Calculated properties

Task: estimate the HSE06 on r2SCAN geometries result for an O atom (bonded to 1 In and 2 Ga at 1.81 to 2.34 Å) in amorphous In-Ga-Zn oxide (In:Ga:Zn = 3:2:1) (defect-free, quenched sample 8) (remark: such values missed their lab check; a learned potential made the glass).
Answer: NQCC C_Q for ¹⁷O 5.49 MHz